| crystal | symmetry | case | theory | remark | result |
|---|---|---|---|---|---|
| MoRu2Ni | Imm2 | (100) surface, 8.1 Å film | vdW-DF2 | - | WF 4.78 eV |
| LiNbO3-type ZnGeO3 | R3c | - | DFT-LDA | doubtful: it includes the strain energy of another functional's geometry | formation enthalpy -1.96 eV/atom |
| LiSO3F | C2/m | nanosheet, layer count 1 | HSE | - | calculated direct band gap 8.057 eV |
| BaAu3Si | R3m | (11-20) surface plane, 6.8 Å slab | GGA-PBEsol | doubtful: the cells may differ in a second way, such as a distortion that only some of them made, so their differences needn't come from the stated change | density of electronic states g(E) within roughly 0.2 eV on either side of the Fermi level 0.669 states/eV per atom |